DFT results

Ge (Fd-3m) with Tl on 0.781% of the Ge sites (3.4×10²⁰ cm⁻³) (periodic array of neutral dopants, at the undoped r2SCAN lattice, conduction band edge taken at L) was studied in DFT-r2SCAN (remark: not checked against measurements), where its Δ(E_VBM − EF) on switching on spin-orbit coupling for the pristine host in the rigid-band approximation (RBA) at the same p-type carrier density equals 0.088 eV.

an interstitial O₂ molecule in amorphous In-Ga-Zn oxide (In:Ga:Zn = 3:2:1) (adjacent to a void, where the 0 charge state is a spin-triplet O₂ molecule with one O coordinated to Zn at 2.36 Å and the other to no cation) was studied in DFT-HSE06 (remark: a learned potential made the glass; not checked against measurements, and a related check on crystals missed; one site in one model), where its effective correlation energy U equals 0.07 eV.

Within LAK on r2SCAN geometries, an O atom (bonded to 2 In and 1 Zn; 2.75 Å from the defect) at an O vacancy (charge 0; the missing O was bonded to 1 In and 2 Zn; nearest metals In at 1.7 Å, Zn at 1.7 Å, Zn at 2.6 Å, In at 3.5 Å and In at 3.6 Å) in amorphous oxide of In and Zn in the atomic ratio 5:1 (remark: such values missed their lab check; a learned potential made the glass) is found to have a ¹⁷O quadrupolar coupling constant C_Q of 4.52 MHz.

(Zn, W)-codoped w-GaN with Zn on 12.5% and W on 4.17% of cation sites (zero pressure, one Ga₄₀Zn₆W₂N₄₈ SQS) was studied in r2SCAN+rVV10 (remark: this method missed its lab check), where its ion-clamped dielectric constant perpendicular to c equals 5.86 and its ion-clamped dielectric constant parallel to c equals 6.15.